Calculated properties

At the DFT (r2SCAN) level, rhombohedral F3LiSn [R3m, No. 160] shows a formation energy of -2.71 eV atom⁻¹. According to r2SCAN+U, triclinic IrNiO3 [P-1, No. 2] has a formation energy of -0.99 eV atom⁻¹. According to DFT (r2SCAN), LuB2C [Pbam] has a formation energy of -0.62 eV atom⁻¹. According to r2SCAN+rVV10, Tl2SeCl2F4 [I4/mmm] has a formation energy of -1.50 eV atom⁻¹. According to DFT-PBE, tetragonal HfSi2Ta4Zr [I-4m2, No. 119] has a formation energy of -0.47 eV atom⁻¹. According to DFT (r2SCAN), K6RuAs4 [P63mc] has a formation energy of -0.47 eV atom⁻¹. At the DFT (r2SCAN) level, Pd4SnSb12 [Im-3] shows a formation energy of -0.17 eV atom⁻¹. At the hybrid DFT (HSE06) level, tetragonal CsFeO2 [I-42d, No. 122] shows a formation energy of -1.74 eV atom⁻¹. According to hybrid DFT (HSE06), orthorhombic BH2O4Y [Fdd2, No. 43] has a formation energy of -2.39 eV atom⁻¹. According to DFT (r2SCAN), AgHgF4 [I4/mcm] has a formation energy of -1.48 eV atom⁻¹. At the DFT (r2SCAN) level, ThVO4F [Cmce] shows a formation energy of -3.44 eV atom⁻¹. According to DFT (r2SCAN), hexagonal B2Hf4SnTe [P-6m2, No. 187] has a formation energy of -0.73 eV atom⁻¹.